## GeSe2 (I-42d)
HSE06 hybrid DFT results
calculated width of the largest electronic gap close to EF: 2.650 eV
calculated gap between the highest occupied and lowest unoccupied levels: 2.650 eV
expt.: GeSe2 (amorphous): optical gap = 2.25 eV

## silicon(IV) oxide (SiO2) (Ibam), Si-site Sn (site 2 of 2), 1/12 substitution
CAM-B3LYP results
calculated width of the largest electronic gap close to EF: 9.445 eV
calculated gap between the highest occupied and lowest unoccupied levels: 9.445 eV
expt.: undoped SiO2 (amorphous): band gap = 8.9 eV (approximate)

## Zn2CdSTe2 (C222)
HSE06 hybrid DFT results
calculated width of the largest electronic gap close to EF: 0.633 eV
calculated gap between the highest occupied and lowest unoccupied levels: 0.633 eV

## 8H-cadmium diiodide (P3m1), I-site Se (site 2 of 8), 1/24 substitution
HSE06+D3(BJ) results
calculated width of the largest electronic gap close to EF: 1.918 eV
calculated gap between the highest occupied and lowest unoccupied levels: 1.018 eV
net spin magnetisation per cell: 1 μ_B
max. atomic spin moment ms: 0.584 μ_B
expt.: undoped CdI2 (phase not stated): band gap = 3.48 eV

## ReSc6O12 (R-3), neutral Sc vacancy, simulation box of 38 atoms
HSE12s results
calculated width of the largest electronic gap close to EF: 2.498 eV
calculated gap between the highest occupied and lowest unoccupied levels: 2.498 eV
net spin magnetisation per cell: 1 μ_B
max. atomic spin moment ms: 0.828 μ_B

## Zn2SnGeAs4 (I-4)
HSE06 hybrid DFT results
calculated width of the largest electronic gap close to EF: 0.834 eV
calculated gap between the highest occupied and lowest unoccupied levels: 0.834 eV

## pyrite-type plumbic oxide, Pb-site Ge, 25% Ge doping
LC-ωPBE results
remark: doubtful
calculated width of the largest electronic gap close to EF: 5.168 eV
calculated gap between the highest occupied and lowest unoccupied levels: 5.168 eV
expt.: undoped PbO2 (β, P42/mnm): optical gap = 1.7 eV

## hafnium triselenide (HfSe3) (P21/m)
HSE06+D3(BJ) results
calculated width of the largest electronic gap close to EF: 0.684 eV
calculated gap between the highest occupied and lowest unoccupied levels: 0.684 eV
expt.: optical gap = 1.02 eV (ZrSe3 type, diffuse reflectance spectroscopy)

## La2SrS2F4 (I4/mmm)
r2SCAN meta-GGA results
calculated width of the largest electronic gap close to EF: 2.230 eV
calculated gap between the highest occupied and lowest unoccupied levels: 2.230 eV

## CdHgC4N4Se4 (P1), Bi substituting for Se, 1 in 8
GGA-PBEsol results
remark: doubtful: the cell isn't fully relaxed
calculated width of the largest electronic gap close to EF: 0.857 eV
calculated gap between the highest occupied and lowest unoccupied levels: 0.581 eV

## GaInScN3 (Cc), Sc-site Cd, 1/6 substitution
GGA-PBEsol results
calculated width of the largest electronic gap close to EF: 1.607 eV
calculated gap between the highest occupied and lowest unoccupied levels: 0.000 eV

## SnS2 (C2/m), Bi substituting for S, 1 in 24
HSE06+D3(BJ) results
calculated width of the largest electronic gap close to EF: 1.502 eV
calculated gap between the highest occupied and lowest unoccupied levels: 1.502 eV
net spin magnetisation per cell: 1 μ_B
max. atomic spin moment ms: 0.438 μ_B
expt.: SnS2 (P-3m1): band gap = 2.1 eV (n-type)